{"formula": "germanium", "case": "V_Ge center, at the measured lattice, charge -1, spin 1/2, about Cs symmetry, nucleus: Ge with 3 Ge at 2.49 Å, with the most spin", "xc": "r2SCAN on HSE06 geometries", "remark": "probably depends on the cell's size; sensitive to the k-mesh", "Voronoi spin population of the atom [electrons]": 0.260}
{"formula": "monoclinic hafnium(IV) oxide", "sg": "P2_1/c", "case": "nearest-neighbor V_O–H_i pair, charge -2, spin 1/2, on the O site with 4 Hf at a mean 2.20 Å, about C1 symmetry, nucleus: Hf with 1 H at 1.96 Å and 6 O at 2.10 to 2.31 Å, 3.22 Å from the atom with the most spin", "xc": "HSE06", "Voronoi spin population of the atom [electrons]": 0.151, "atomic s spin population ρ_s (PAW sphere) [electrons]": 0.001, "N_p↑ − N_p↓ in the atom's PAW sphere [electrons]": 0.003, "d-orbital spin population in the atom's PAW sphere [electrons]": 0.103}
{"formula": "quartz (silicon(IV) oxide)", "sg": "P3_221", "case": "Si_i center, charge +3, spin 1/2, about C1 symmetry, nucleus: Si with 3 O at 1.58 to 1.78 Å and 1 Si at 2.61 Å, part of the defect and with the most spin", "xc": "PBEsol on HSE06 geometries", "remark": "this charge is never the stable one", "Voronoi spin population of the atom [electrons]": 0.592}
{"formula": "elemental silicon", "case": "nearest-neighbor In_Si–Fe_i pair, charge +1, spin 2, about Cs symmetry, nucleus: Si with 4 Si at 2.34 to 2.35 Å, 4.83 Å from the atom with the most spin", "xc": "DD-PBE0 on HSE06 geometries", "Voronoi spin population of the atom [electrons]": 0.031}
{"formula": "4H-carborundum", "sg": "P6_3mc", "case": "Ni_i center, 4H polytype, charge +2, spin 1, about C3v symmetry, nucleus: Si with 4 C at 1.87 to 1.91 Å, 3.97 Å from the atom with the most spin, mean of 3 alike", "xc": "DD-PBE0 on HSE06 geometries", "Voronoi spin population of the atom [electrons]": 0.025}
{"formula": "cubic Y2O3", "sg": "Ia-3", "case": "F on O's site, charge 0, spin 1/2, about C1 symmetry, nucleus: Y with 5 O at 2.21 to 2.37 Å and 1 F at 2.60 Å, with the most spin", "xc": "DD-PBE0 on HSE06 geometries", "remark": "this charge is never the stable one", "Voronoi spin population of the atom [electrons]": 0.229}
{"formula": "rutile tin(IV) oxide", "case": "Mg_Sn center, charge +1, spin 3/2, about Cs symmetry, nucleus: Sn with 6 O at 2.06 to 2.10 Å, 4.26 Å from the atom with the most spin, mean of 2 alike", "xc": "PBEsol on HSE06 geometries", "remark": "a lower, rearranged state exists; the ground state is unsure; not a gapped ground state in this method", "Voronoi spin population of the atom [electrons]": -0.001}
{"formula": "indium gallium zinc oxide", "sg": "P2/m", "case": "V_Ga center, Ga and Zn ordered in rows, charge -2, spin 1/2, about Cs symmetry, nucleus: Zn with 4 O at 1.95 to 2.01 Å, 1.97 Å from the atom with the most spin, mean of 2 alike", "xc": "r2SCAN on HSE06 geometries", "remark": "this charge is never the stable one; a lower, rearranged state exists; the state is in doubt", "Voronoi spin population of the atom [electrons]": 0.014}
{"formula": "β-Si3N4", "sg": "P63/m", "case": "vacancy of Si, charge -1, spin 1/2, about C1 symmetry, nucleus: Si with 4 N at 1.73 to 1.74 Å, 3.92 Å from the atom with the most spin", "xc": "HSE06", "Voronoi spin population of the atom [electrons]": 0.003, "d-orbital spin population in the atom's PAW sphere [electrons]": 0.002}
{"formula": "monoclinic gallium sesquioxide", "case": "Cr_Ga center, charge +1, spin 1, on the Ga site with 6 O at a mean 2.00 Å, about Cs symmetry, nucleus: Cr with 6 O at 1.85 to 2.02 Å, part of the defect and with the most spin", "xc": "DD-PBE0 on HSE06 geometries", "Voronoi spin population of the atom [electrons]": 2.013}
{"formula": "ordered Hf0.5Zr0.5O2", "sg": "Pc", "case": "N_i center, polar orthorhombic phase, Hf and Zr in alternate (001) planes, charge +2, spin 1/2, about C1 symmetry, nucleus: Hf with 7 O at 1.97 to 2.27 Å and 1 N at 2.37 Å, 2.37 Å from the atom with the most spin", "xc": "r2SCAN on HSE06 geometries", "Voronoi spin population of the atom [electrons]": 0.016}
{"formula": "zinc-blende Si0.5Ge0.5", "case": "Si_i center, an ordered alloy, charge -1, spin 1/2, about C1 symmetry, nucleus: Si with 1 Si at 2.37 Å and 3 Ge at 2.41 to 2.42 Å, 2.92 Å from the atom with the most spin", "xc": "r2SCAN on HSE06 geometries", "remark": "the state is in doubt; probably depends on the cell's size", "Voronoi spin population of the atom [electrons]": 0.040}
{"formula": "monoclinic ZrO2", "sg": "P21/c", "case": "F on O's site, charge 0, spin 1/2, on the O site with 3 Zr at a mean 2.09 Å, about C1 symmetry, nucleus: Zr with 7 O at 2.06 to 2.29 Å, 5.73 Å from the atom with the most spin", "xc": "HSE06", "Voronoi spin population of the atom [electrons]": 0.008, "atomic s spin population ρ_s (PAW sphere) [electrons]": 0.002, "d-orbital spin population in the atom's PAW sphere [electrons]": 0.006}
{"formula": "disilicon dinitride oxide", "sg": "Cmc2_1", "case": "Cu_Si center, charge -1, spin 1, about C1 symmetry, nucleus: Cu with 1 O at 1.82 Å and 3 N at 1.87 to 1.91 Å, part of the defect and with the most spin", "xc": "HSE06", "Voronoi spin population of the atom [electrons]": 0.990, "atomic s spin population ρ_s (PAW sphere) [electrons]": -0.004, "N_p↑ − N_p↓ in the atom's PAW sphere [electrons]": 0.027, "d-orbital spin population in the atom's PAW sphere [electrons]": 0.938}
{"formula": "aluminium nitride", "case": "N_Al center, charge +1, spin 1/2, about Cs symmetry, nucleus: Al with 4 N at 1.86 to 2.11 Å, 3.12 Å from the atom with the most spin", "xc": "DD-PBE0 on HSE06 geometries", "Voronoi spin population of the atom [electrons]": 0.017}